Calculated properties

HfMoN2 [P-6m2, #187] | DFT-PBEsol | density of electronic states g(E) within roughly 0.4 eV on either side of the Fermi level: 0.543 states/eV per atom
Ag5CuSn2 [Pmm2], neutral Ag vacancy (site 1 of 3), 32-atom cell | DFT-PBEsol | density of electronic states g(E) within roughly 0.4 eV on either side of the Fermi level: 0.282 states/eV per atom
CoNi3Si8 [Cmmm, #65], neutral Si vacancy defect (next to 2 Co, 2 Ni and 6 Si), 24-site supercell | DFT-PBEsol | density of electronic states g(E) within roughly 0.4 eV on either side of the Fermi level: 0.279 states/eV per atom
α-ZrSi [Pnma], neutral Si vacancy, 32-atom cell | LAK | density of electronic states g(E) within roughly 0.4 eV on either side of the Fermi level: 0.416 states/eV per atom
CsO12Os4Rb [I-4m2, #119], neutral O vacancy defect (site 2 of 2), 36-site supercell | DFT-r2SCAN | density of electronic states g(E) within roughly 0.4 eV on either side of the Fermi level: 0.517 states/eV per atom
Li3Pb [Fm-3m, #225], neutral H at an interstitial site, 32-site supercell | DFT-PBEsol | density of electronic states g(E) within roughly 0.4 eV on either side of the Fermi level: 0.306 states/eV per atom
CHf4N2 [I-4m2, #119], O-for-N substitution (site 1 of 2), 1-in-10 replacement | DFT-PBEsol | density of electronic states g(E) within roughly 0.4 eV on either side of the Fermi level: 0.476 states/eV per atom
MoSe4Zr [P-6m2, #187], neutral Zr on the Mo site, 24-site supercell | DFT-PBE | density of electronic states g(E) within roughly 0.4 eV on either side of the Fermi level: 0.505 states/eV per atom